DFT results

compound; system; theory; remark; transition level above valence band of amorphous ZrO2 (+2/0) [eV]; transition level below conduction band of amorphous ZrO2 (+2/0) [eV]; transition level above valence band of amorphous Al2O3 (+2/0) [eV]; transition level below conduction band of amorphous Al2O3 (+2/0) [eV]
an O vacancy near the interface of amorphous ZrO2 on amorphous Al2O3; 2.0 Å into the amorphous Al2O3 from interface 2, at a site bonded to 3 Al + 1 Zr; HSE06 hybrid DFT; "one site in one model; includes a wider rearrangement of the stack; not converged with the cell's size; a lower structure may be missing; this method missed its lab check"; 3.98; 1.09; 3.64; 1.79